La5Ca5Ge6 [No. 38] by r²SCAN -> average vacancy-set energy 1.10 eV